Formula & Space group & Functional & Remark & Hole effective mass (harmonic mean over directions) [m_0] \\
\hline
WSSe & R3m & PBE+D3(BJ) & - & 0.707 \\
cubic perovskite potassium zinc fluoride & Pm$\bar{3}$m & PBEsol & doubtful & 1.128 \\
ScAl$_{2}$InO$_{6}$ & Cm & LDA & doubtful & 1.715 \\
PbSbAsO$_{6}$ & P312 & TPSS & - & 0.662 \\